Compound; Symmetry; Method; Lowest optical phonon at the zone centre (negative if imaginary) [cm⁻¹]
ordered Cd₀.₅Zn₀.₅O; P3m1; GGA-PBEsol; 62.60